## Zn₂CdS₂Te (Imm2, No. 44), Br atom occupying a Te lattice site (Br_Te), 1 out of 5
DFT-LDA results
calculated widest gap near the Fermi level: 0.774 eV
calculated gap between filled and empty levels: 0.000 eV

## NiSrF₄(010) surface (Cmc2₁, No. 36), t_film = 7.2 Å
GGA-PBEsol results
remark: not the ground state
electron affinity: 4.75 eV

## Cu₇Pd₃ (P-1, No. 2), Zn atom occupying a Pd lattice site (Zn_Pd) (next to 12 Cu), 1 out of 9
r2SCAN+rVV10 results
remark: doubtful: it includes the strain energy of another functional's geometry
substitution energy: -0.02 eV

## Pt₃TiHf (Cmcm, No. 63)
GGA-PBEsol results
calculated band gap: 0.00 eV

## ordered In₀.₂Ga₀.₈P (R3m, No. 160)
PET-OMat-S (machine-learned potential) results
lowest optical phonon at the zone centre (negative if imaginary): 47.15 cm⁻¹

## Ti5Ge (Cmmm)
HSE06 hybrid DFT results
remark: doubtful: it includes the strain energy of another functional's geometry
formation energy: -0.27 eV/atom

## BiBaSb (C2/c, No. 15)
MACE-MPA-0 (machine-learned potential) results
bulk modulus: 38 GPa

## Ba2Ti2O5 (P4/mmm), neutral He interstitial, 36-atom cell, from the pure elements
MACE-MPA-0 (machine-learned potential) results
formation energy: 0.21 eV

## Ta4Rh5, (100) film, about 8 Å thick ({110} on the underlying cubic axes), with Co for the outermost Rh
GGA-PBEsol results
remark: doubtful
magnetic moment: 0.00 μB/atom

## Sn₃ZnMgO₈ (Cm, No. 8), neutral Sn monovacancy (V_Sn) (site 1 of 2), periodic cell with 26 atoms
r2SCAN+rVV10 results
net spin moment of the cell: 4 μB
largest spin moment on one atom: 0.792 μB

## AuNb₂Ta₃ (P4/mmm, No. 123), neutral Nb-on-Ta antisite (Nb_Ta) (next to 4 Au, 4 Nb and 6 Ta), periodic cell with 24 atoms
r2SCAN meta-GGA results
density of states within about 0.4 eV of the Fermi level: 0.934 states/eV per atom

## PdSrP(11-20) surface (P6₃/mmc, No. 194), t_film = 6.1 Å
BLYP results
work function: 3.03 eV

## Fe4GaAl3 (Pmmm), Ni substituting for Fe (next to 6 Al and 2 Ga), 1 in 16
DFT-LDA results
remark: doubtful: it includes the strain energy of another functional's geometry
substitution energy: -0.72 eV

## Sr4Ir2CoPt (Pm)
GGA-PBEsol results
density of states within about 0.4 eV of the Fermi level: 0.872 states/eV per atom
spin polarisation near the Fermi level: -23.79 %
largest spin moment on one atom: 1.195 μB
energy of mixing from Sr2IrPt and Sr2IrCo in the R3m structure: 1.567 meV/atom

## ZrP₂O₇(001) surface (Pnnm, No. 58), t_film = 8.2 Å
DFT-LDA results
remark: doubtful: it includes the strain energy of another functional's geometry
surface energy: 1.37 J/m2

## ordered Rb₀.₅K₀.₅N₂ (C2/m, No. 12)
SOGGA results
density of states within about 0.2 eV of the Fermi level: 0.579 states/eV per atom